Calculated properties

r2SCAN+U run on rhombohedral TlBi2CrO6 in R3, No. 146 finished: shortest Cr–O bond length = 2.01 Å, shortest Tl–O bond length = 2.18 Å, shortest Bi–O bond length = 2.29 Å
r2SCAN+rVV10 run on monoclinic Au2HfTe3 in C2/m, No. 12 finished: shortest Au–Te bond length = 2.65 Å, shortest Hf–Te bond length = 2.89 Å
DFT (r2SCAN) run on tetragonal Ba2RhPt3Sb4 in P-4m2, No. 115 finished: shortest Pt–Sb bond length = 2.70 Å, shortest Rh–Sb bond length = 2.70 Å, shortest Ba–Rh bond length = 3.54 Å
DFT (r2SCAN) run on ScZrFe10 in Pmmm finished: nearest-neighbour spacing d(Fe–Fe) = 2.44 Å, shortest Sc–Fe bond length = 2.83 Å, shortest Zr–Fe bond length = 2.84 Å
DFT (r2SCAN) run on orthorhombic Ti3Nb3Al2 in Pmmm, No. 47 finished: shortest Ti–Al bond length = 2.76 Å, shortest Ti–Nb bond length = 2.77 Å, nearest-neighbour spacing d(Nb–Nb) = 2.78 Å
DFT (r2SCAN) run on cubic Ta6RhPt in Pm-3, No. 200 finished: nearest-neighbour spacing d(Ta–Ta) = 2.57 Å, shortest Ta–Pt bond length = 2.88 Å, shortest Ta–Rh bond length = 2.88 Å
r2SCAN+U run on Li4FePtO6 in C2 finished: shortest Fe–O bond length = 1.98 Å, shortest Pt–O bond length = 2.00 Å, shortest Li–O bond length = 2.06 Å
DFT (r2SCAN) run on trigonal Th2CmO6 in P-3m1, No. 164 finished: closest curium–oxygen separation = 2.35 Å, shortest Th–O bond length = 2.41 Å
r2SCAN+U run on rhombohedral Ni15O16 in R-3m, No. 166 finished: shortest Ni–O bond length = 1.78 Å
DFT (r2SCAN) run on rhombohedral RbSb(SO4)2 in R32, No. 155 finished: shortest S–O bond length = 1.45 Å, shortest Sb–O bond length = 2.30 Å, shortest Rb–O bond length = 3.01 Å
DFT (r2SCAN) run on monoclinic HfPdSi in P2_1/m, No. 11 finished: shortest Pd–Si bond length = 2.45 Å, shortest Hf–Si bond length = 2.71 Å
r2SCAN+U run on tetragonal LaCrO4 in I4_1/amd, No. 141 finished: shortest Cr–O bond length = 1.70 Å, shortest La–O bond length = 2.48 Å
DFT (r2SCAN) run on orthorhombic Y2Co2Zn in Immm, No. 71 finished: nearest-neighbour spacing d(Co–Co) = 2.37 Å, shortest Co–Zn bond length = 2.52 Å, shortest Y–Co bond length = 2.95 Å
DFT (r2SCAN) run on tetragonal Ag2AuAsS4 in I-4, No. 82 finished: shortest As–S bond length = 2.22 Å, shortest Au–S bond length = 2.48 Å, shortest Ag–S bond length = 2.54 Å
DFT (r2SCAN) run on orthorhombic Cu2AgAl in Pmmn, No. 59 finished: shortest Cu–Al bond length = 2.57 Å, shortest Cu–Ag bond length = 2.69 Å
DFT (r2SCAN) run on monoclinic Cu3Sb(PO4)4 in Pm, No. 6 finished: shortest P–O bond length = 1.47 Å, shortest Cu–O bond length = 1.86 Å, shortest Sb–O bond length = 1.93 Å